DFT results

According to r²SCAN+rVV10, Pt2Ni2Cu5Al (C2, No. 5) has a computed band gap of 0.0 eV.
According to HSE06, Ba2LaCu5S6 (C2/m, No. 12) has a computed widest gap near the Fermi level of 1.690 eV and a computed gap between filled and empty levels of 1.690 eV.
According to BLYP, the (11-20) surface of BaTiH4 (R-3m) (3.4 Å film) has a density of states within about 0.2 eV of the Fermi level of 0.735 states/eV per atom.
At the PBEsol+DMFT level, Ru substituting for Ga in wurtzite GaAs (P63mc) (1 in 24) shows a largest lasting moment of a d shell in the paramagnet of 0.406 μB and a largest instantaneous moment of a d shell of 1.442 μB.
At the PBEsol level, a (0001)-oriented film of Fe2Al (about 10 Å thick ({111} on the underlying cubic axes), with Co for the outermost Fe) shows a mean distance to the nearest neighbour of 2.351 Å, a height between the outermost atoms of 8.760 Å and a distance from a replaced site to the nearest atom of the rest of the film of 2.221 Å.
At the CAM-B3LYP level, Te substituting for I (site 1 of 2) in RbKPb2I6 (R3) (1 in 18) shows a computed gap between filled and empty levels of 3.627 eV, a net spin moment of the cell of 1 μB and a largest spin moment on one atom of 0.689 μB.
According to PET-MAD-S 1.6 (machine-learned potential), Al substituting for Pt (next to 1 Au, 10 Pt and 1 Sn) in Pt4AuSn (P21/m) (1 in 16) has a substitution energy of -2.1 eV.
At the TASK level, a (10-10)-oriented film of CaSn2 (about 12 Å thick, with Pb for the outermost Sn) shows a density of states within about 0.2 eV of the Fermi level of 0.316 states/eV per atom.